Calculated properties

Task: estimate the r²SCAN ΔSCF on r²SCAN+rVV10 geometries result for a Ru atom (in C7H9Ru; bonded to 5 C, and to 2 O of the surface) of the adsorbed product of the step O-H* + Ru(EtCp)(dmpd) → O-Ru(EtCp)* + Hdmpd (dmpd = 2,4-dimethylpentadienyl) on α-cristobalite SiO2(101) with 4.9 single silanols per nm² (coverage 0.61 per nm²) (remark: not checked against measurements; the product may have lower forms; less sure for a transition metal in a compound).
Answer: core-level Ru 3d5/2 binding-energy shift (relative to Ru bonded to 10 C in gaseous Ru(EtCp)(dmpd)) 0.60 eV, initial-state part of the Ru 3d5/2 shift (relative to Ru bonded to 10 C in gaseous Ru(EtCp)(dmpd)) 0.57 eV and final-state (screening) part of the Ru 3d5/2 shift (relative to Ru bonded to 10 C in gaseous Ru(EtCp)(dmpd)) 0.03 eV

Task: estimate the RPBE ΔSCF on r²SCAN+rVV10 geometries result for a surface Al atom (bonded to 6 Ru and Al, and to O of the adsorbate; 0.1 Å above the adsorbate-free surface's top heavy atom; one of 2 alike) beside intact adsorbed Si(OEt)4 on clean RuAl(110) (coverage 1.00 per nm²) (remark: its lab check passed, but had no case like this; at best metastable, as a reacted form is lower).
Answer: core-level Al 2p3/2 binding-energy shift (relative to the substrate's own line) 0.57 eV

Task: estimate the scalar-relativistic CCSD(T) result for an isolated pair of neutral Y and Ba atoms (lowest electronic state found, relative to the separate atoms) (remark: not checked against measurements).
Answer: interaction energy (0.35 Å apart) 8380.7 eV, interaction energy (0.4 Å apart) 5749.9 eV, interaction energy (0.45 Å apart) 4128.4 eV, interaction energy (0.5 Å apart) 3071.2 eV, interaction energy (0.6 Å apart) 1775.0 eV and interaction energy (0.7 Å apart) 1042.4 eV

Q: What does DFT (r2SCAN) give for an O atom (bonded to 2 In and 1 Zn; 2.89 Å from the defect) at an O vacancy (charge +2; the missing O was bonded to 1 In, 1 Ga and 2 Zn; nearest metals Zn at 1.9 Å, Ga at 2.1 Å, Zn at 2.5 Å, In at 3.0 Å and Ga at 3.1 Å) in InGaZnO4 in the amorphous phase (remark: not checked against measurements; a learned potential made the glass; without the cell's charged background, about 0.2 eV higher per unit of positive charge; with the core hole its sign may differ)?
A: The initial-state O 1s binding-energy shift (relative to its element's mean in the defect-free film) is -0.79 eV and the initial-state O 1s binding-energy shift (relative to the same atom without the defect) is 0.27 eV.

Q: What does DFT-PBEsol give for O-doped wurtzite Al0.75Sc0.25N with O on 6.25% of anion sites and charge-compensating vacancies on 2.08% of cation sites (stress-free, one quasi-random Al35Sc12N45O3 cell) (remark: the same calculation in r2SCAN+rVV10 missed its lab check)?
A: The optical permittivity perpendicular to c is 5.05 and the optical permittivity along c is 5.26.

Q: What does r²SCAN+rVV10 give for a free-standing (111) slab of monoclinic (P21/c) HfO2 with 4 cation layers (bare) (remark: not checked against measurements)?
A: The mean cation Bader charge in cation layer 1 (counted from the surface, mean of both faces) is 2.62 e and the mean cation Bader charge in cation layer 2 (counted from the surface, mean of both faces) is 2.65 e.

Task: estimate the rev-vdW-DF2//r²SCAN+rVV10 result for the reaction GaH(g) → GaH* (adsorption of a growth species) on N-adatom 2×2 surface of GaN(0001), covered with H (1.05 nm² cell) (remark: not checked against measurements; a bond of the slab itself opens).
Answer: adsorption energy (negative if bound) -2.14 eV

Task: estimate the r²SCAN+rVV10//rev-vdW-DF2 result for the reaction Ru(EtCp)(dmpd)(g) + chd(g) → Ru(s) + cyclo[C(CHCH3)CHCHCHCH](g) + cyclo[CH2CH2CH2CH2CHCH](g) + 2 CH3CCH(g) + 1/2 C2H4(g) (chd: 1,3-cyclohexadiene, dmpd: 2,4-dimethylpentadienyl) (remark: this method missed its lab check, putting depositions too far uphill).
Answer: electronic reaction energy 3.99 eV, reaction free energy with each gas at 1 bar (200 °C) 1.54 eV, reaction free energy with each gas at 1 bar (300 °C) 1.08 eV and reaction free energy with each gas at 1 bar (400 °C) 0.62 eV

Q: What does DFT (r2SCAN) give for an interstitial H atom neighboring an interstitial H atom in anatase (TiO2) (charge +2, atom: O with 1 H at 0.98 Å and 3 Ti at 2.09 to 2.20 Å, 1.0 Å from the defect)?
A: The Bader charge of O (ground state) is -1.33 e and the change in the Bader charge of O (from the perfect crystal) is -0.17 e.

Task: estimate the optB88-vdW//rev-vdW-DF2 result for the reaction cyclo[C(CH2CH3)(SiI)CHCHCHCH]* → cyclo[C(CH2CH3)(Si)CHCHCHCH]* + I* on Si-terminated NiSi2(111) (remark: not checked against measurements).
Answer: reaction energy (each species adsorbed separately) -0.01 eV

Task: estimate the r²SCAN on r²SCAN+rVV10 geometries result for a surface In atom (bonded to 5 O, and to Cl of the adsorbate; 0.9 Å below the adsorbate-free surface's top heavy atom; one of 2 alike) beside reacted MoO2Cl2 (split into ClMoO2 (on In and O) and Cl (on In)) on bare (111) slab of bixbyite-phase In2O3 (coverage 0.56 per nm²) (remark: other products may be lower).
Answer: Bader charge of In (ground state) 1.89 e, Bader charge of In (with the core hole, counting its charge) 2.32 e and range of the initial-state In 3d5/2 shifts over the like atoms (highest less lowest) 0.24 eV

Q: What does r²SCAN-D4/SMD//B3LYP-D4 give for the aqueous cleavage of the Si-H bond of Si-H at a corner of a ten-atom cage cut from silicon and capped with H, as on a (111) face (a cluster model of silicon) by water (3 further explicit waters, in pure water, associative path) (remark: this method missed its lab check)?
A: The Gibbs energy of the reactant complex relative to the separated reactants (25 °C) is 18.6 kJ/mol, the Gibbs energy of the intermediate relative to the separated reactants (adduct, 25 °C) is 107.1 kJ/mol, the Gibbs energy of the second transition state relative to the separated reactants (Si-H breaks and 2 H transfers, 25 °C) is 125.1 kJ/mol and the Gibbs energy of the product complex relative to the separated reactants (25 °C) is -26.7 kJ/mol.

Task: estimate the hybrid DFT (HSE06) result for a vacancy on the Al sublattice neighboring C replacing Al in sapphire (Al2O3) (charge +2, spin 2, about C1 symmetry) (remark: the ground state is unsure).
Answer: net spin on all the Al atoms -0.07 electrons, net spin on all the C atoms 0.00 electrons and net spin on all the O atoms 4.07 electrons

Task: estimate the r²SCAN+rVV10 result for an orthorhombic (Pca2_1) Hf0.5Zr0.5O2(111) ferroelectric capacitor with Ru(0001) electrodes at zero bias (6 cation planes thick, ordered alloy, hcp Ru strained to fit the film, abrupt single-domain model, polarization counted from cubic fluorite, polarized from bottom to top, with one O vacancy just above cation plane 4 from the bottom (by its place in the cubic fluorite), on a site that is threefold in the bulk, one per 45 Å², neutral cell, planes counted from the interface that the polarization points away from) (remark: not checked against measurements).
Answer: mean cation Bader charge in cation plane 1 2.56 e, mean cation Bader charge in cation plane 2 2.67 e, mean cation Bader charge in cation plane 3 2.67 e, mean cation Bader charge in cation plane 4 2.53 e, mean cation Bader charge in cation plane 5 2.63 e and mean cation Bader charge in cation plane 6 2.48 e

Task: estimate the transition-state theory with Eckart tunneling on PBE0-D3(BJ)//ωB97X-D3(BJ) result for the gas-phase ligand exchange Ru(dmpd)2 + Al(CH3)3 → Ru(dmpd)(CH3) + Al(dmpd)(CH3)2 (dmpd: 2,4-dimethylpentadienyl) (remark: not checked against measurements; in ωB97M-V at 300 °C it's limited by the products' separation, so only an upper bound).
Answer: log10 of the rate constant in cm³ molecule⁻¹ s⁻¹ (100 °C, high-pressure limit) -36.4, log10 of the rate constant in cm³ molecule⁻¹ s⁻¹ (200 °C, high-pressure limit) -30.1, log10 of the rate constant in cm³ molecule⁻¹ s⁻¹ (300 °C, high-pressure limit) -26.0 and log10 of the rate constant in cm³ molecule⁻¹ s⁻¹ (400 °C, high-pressure limit) -23.1

Task: estimate the harmonic transition-state theory on RPBE//rev-vdW-DF2 result for the Langmuir–Hinshelwood reaction IrCl(CO)3* + SiH3* → Ir(CO)3* + SiH3Cl* on the Si termination of IrSi(011) (axis convention b < a < c) (remark: only an estimate, as no saddle converged; further bonds break past the saddle).
Answer: log10 of the forward rate constant in s⁻¹ (200 °C, per site at unit coverages) 1.4, log10 of the forward rate constant in s⁻¹ (300 °C, per site at unit coverages) 3.3, log10 of the forward rate constant in s⁻¹ (400 °C, per site at unit coverages) 4.6 and log10 of the backward rate constant in s⁻¹ (300 °C, per site at unit coverages) 9.5